{"formula": "clean GaN(0001)-2×2 with Ga adatoms", "case": "reaction C3H8(g) → CH(CH3)2* + H* (dissociative adsorption; CH(CH3)2 goes to the Ga rest atom and H to the Ga adatom) at an adatom and the nearest rest atom (bare Ga and bare Ga), 1.05 nm² cell", "xc": "transition-state theory on r2SCAN+rVV10", "remark": "this method missed its lab check on barriers", "common logarithm of the barrier-crossing frequency per free site, in s⁻¹, from the gas at 1 Torr and 700 °C": -3.4, "common logarithm of the barrier-crossing frequency per free site, in s⁻¹, from the gas at 1 Torr and 900 °C": -2.4, "common logarithm of the barrier-crossing frequency per free site, in s⁻¹, from the gas at 1 Torr and 1100 °C": -1.6, "log10[k(700 °C)/s⁻¹], starting from the adsorbed state": 5.5, "log10[k(900 °C)/s⁻¹], starting from the adsorbed state": 6.7}
{"formula": "gas-phase dissociation ZnHPh → ZnPh + H", "xc": "PBE0-D3(BJ)//ωB97X-D3(BJ)", "remark": "not checked against measurements", "bond dissociation energy at 0 K [eV]": 3.22}
{"formula": "amorphous SiO2 surface at a coverage of 4.1 OH per nm²", "case": "F atom (in a molecule with no bond to the surface; bonded to C; F-C 1.36 Å; one of 2 alike) of intact adsorbed hexafluorobutadiene, surface concentration Γ = 0.69 nm⁻²", "xc": "r2SCAN+rVV10", "remark": "one small patch, and a learned potential made the glass; the surface is metastable, as it has a lower form", "height h above the top non-H atom of the adsorbate-free slab [angstrom]": 0.1}
{"formula": "SiO2 on 4H-SiC(11-20)", "case": "Si dangling bond (backed by three C) (charge -1; 0.6 Å into the 4H-SiC from the interface; nearest its centre are Si at 0.0 Å, C at 1.9 Å and C at 2.0 Å) in a stack", "xc": "PBEsol on HSE06 geometries", "remark": "atoms' shifts narrowly missed their lab check; one small model of the interface", "initial-state Si 2p XPS shift produced by the defect at a single atomic site 0.0 Å from its center [eV]": -1.35, "initial-state C 1s XPS shift produced by the defect at a single atomic site 1.9 Å from its center [eV]": -0.79, "initial-state C 1s XPS shift produced by the defect at a single atomic site 2.0 Å from its center [eV]": -0.79, "initial-state C 1s XPS shift produced by the defect at a single atomic site 2.1 Å from its center [eV]": -0.83, "initial-state O 1s XPS shift produced by the defect at a single atomic site 2.5 Å from its center [eV]": -0.83, "initial-state Si 2p XPS shift produced by the defect at a single atomic site 2.7 Å from its center [eV]": -0.66}
{"formula": "pristine (100) surface of TiN", "case": "reaction Ru(EtCp)2 → C14H17Ru* + H* (by C-H scission, on the surface's metal atoms; Ru(EtCp)2 = bis(ethylcyclopentadienyl)ruthenium) at a full inhibitor layer of bis(dimethylamino)dimethylsilane (bound by SiMe2(NMe2)2 → SiC4H12N* + C2H6N*; 1.1 per nm²), 1.78 nm² of surface per supercell", "xc": "optB88-vdW//r2SCAN+rVV10", "remark": "not checked against measurements; from a constrained structure, not a true saddle", "TS energy relative to separated reactants [eV]": 0.81, "activation energy Ea referenced to the adsorbed state [eV]": 1.72, "shift of the transition-state energy by the inhibitor, inhibited less uninhibited surface, each at its best site [eV]": 0.59}
{"formula": "NiSi2", "case": "type-B ledge (close-packed, with a triangular microfacet as its riser) on the (111)-oriented surface, fluorite structure, unreconstructed, full Si-Ni-Si trilayer termination, stoichiometric single-layer step on vicinal (331), terrace width 7.7 Å, most stable edge in PBEsol at midpoint chemical potentials, lowest-coordinated edge atom 6-fold Ni", "xc": "r2SCAN+rVV10 on rescaled PBEsol geometries", "remark": "this method missed its lab check", "formation energy per step-edge period [meV]": 416, "step energy per unit length [meV/Å]": 109.4}
{"formula": "amorphous Si3N4 with 4.3 NH2 and 4.3 NH per nm²", "case": "reaction GeH4 → GeH3* + H* (with the H going to the surface's N, opening one of the surface's Si-N bonds), 1.16 nm² cell, gas at 10 Pa", "xc": "transition-state theory on r2SCAN+rVV10", "remark": "this method missed its lab check on sticking probabilities; its edge-sharing tetrahedra may be unusually reactive; one patch of a glass that a learned potential made; the slab has a lower form", "Arrhenius Ea of the reaction from the adsorbed state at 250 °C [eV]": 1.08, "log10 A (s⁻¹), reaction from the adsorbed state, 250 °C": 12.2, "log10 k_fwd (k_fwd in s⁻¹, adsorbed reactant) at 250 °C": 1.8, "common logarithm of the rate coefficient for the reverse process (per second) at 250 °C": 6.2, "log10 of the one-way (forward) rate per site in s⁻¹ at 250 °C, with no reverse reaction": -6.2}
{"formula": "zinc-blende InP", "sg": "F-43m", "case": "Y on In's site, neutral, 1e20 defects/cm³", "xc": "r2SCAN + T-matrix and Boltzmann transport", "remark": "this method missed its lab check", "lattice thermal conductivity at 300 K with defect scattering from the mass difference only [W/(m K)]": 54.7, "LTC at 300 K with the defect modelled solely by changes in interatomic force constants [W/(m K)]": 27.4}